CaCo$_{2}$O$_{4}$ (#10)
functional: r2SCAN+rVV10
mass density: 5.02 g cm⁻³
formation energy with respect to competing phases: 73 meV atom⁻¹
E$_{coh}$: 5.29 eV atom⁻¹

tetragonal bismuthyl iodide
functional: r2SCAN+rVV10
mass density: 7.94 g cm⁻³
formation energy with respect to competing phases: -45 meV atom⁻¹
E$_{coh}$: 3.38 eV atom⁻¹
lab value: density 7.92 g/cm³ (tetragonal, 298 K)

NaLi$_{3}$GeO$_{4}$ (#88)
functional: r2SCAN
B$_{0}$: 65 GPa

monoclinic digallium trisulfide, carriers: holes
functional: HSE06
HSE06 hole effective mass along the lightest direction: 0.50 mₑ
m$_{h}$* in the heaviest direction (HSE06): 6.40 mₑ
assured hole density-of-states effective mass (HSE06): 1.84 mₑ
hole Fermi surface complexity factor (HSE06): 2.4
assured p-type complexity factor at the HSE06 level: 2.2
smallest HSE06 direct gap between the top two valence bands near the band edge: 0.17 eV

phosphorus(V) oxide (P$_{2}$O$_{5}$) (#92)
functional: r2SCAN
shear modulus: 83 GPa
tensile modulus: 213 GPa
lab value: P2O5 (amorphous): shear modulus 12.1 GPa, Young's modulus 31.3 GPa (293 K)

V2O5 (P42/m)
functional: r2SCAN+U+rVV10
formation energy per atom: -2.21 eV atom⁻¹
lab value: V2O5 (Pmmn): formation enthalpy -373 kcal/mol (298 K)

Mg$_{4}$Sn$_{11}$Te$_{16}$ (#123)
functional: r2SCAN+rVV10
mass density: 6.03 g cm⁻³
formation energy with respect to competing phases: 53 meV atom⁻¹
E$_{coh}$: 3.17 eV atom⁻¹
N(E$_{F}$): 0.27 per eV per atom

NiIrP (#216)
functional: r2SCAN
computed band gap E$_{g}$: 0.00 eV

In$_{12}$AlP$_{13}$ (#146)
functional: HSE06
formation energy per atom: -0.36 eV atom⁻¹

Tl11AgSr12Br24Cl12 (Imm2)
functional: r2SCAN+rVV10
formation energy per atom: -1.93 eV atom⁻¹

Y$_{7}$Cu$_{16}$Sc$_{8}$BTe$_{32}$ (#8)
functional: HSEsol
mass density: 5.99 g cm⁻³
formation energy with respect to competing phases: 63 meV atom⁻¹

Cs2SiTe3 (C2/m)
functional: HSE06
computed E$_{g}$ (direct): 1.95 eV